Calculated properties

When Ca replacing Pb in tetragonal perovskite PbTiO3 is calculated with HSE06, the shortest Ca–O separation, defect charge 0 is 2.39 angstrom and the calcium displacement from the lattice site in the 0 charge state is 0.11 angstrom. When Ca replacing Zr in ordered Hf0.5Zr0.5O2 (space group P-1, no. 2) (an ordered alloy) is calculated with r2SCAN, the shortest Ca–O separation, defect charge 0 is 2.20 angstrom, the calcium displacement from the lattice site in the 0 charge state is 0.19 angstrom, the shortest Ca–O separation, defect charge -1 is 2.20 angstrom and the calcium displacement from the lattice site in the -1 charge state is 0.12 angstrom. When Ca on Ti's site in cubic SrTiO3 (space group Pm-3m) is calculated with HSE06, the shortest Ca–O separation, defect charge 0 is 2.14 angstrom, the calcium displacement from the lattice site in the 0 charge state is 0.19 angstrom, the shortest Ca–O separation, defect charge -2 is 2.16 angstrom and the calcium displacement from the lattice site in the -2 charge state is 0.00 angstrom. We ran HSE06 on Ca replacing La in hexagonal La2O3 (space group P-3m1, no. 164) (remark: this charge state isn't settled) and found that its shortest Ca–O separation, defect charge +2 is 2.33 angstrom and its calcium displacement from the lattice site in the +2 charge state is 0.44 angstrom.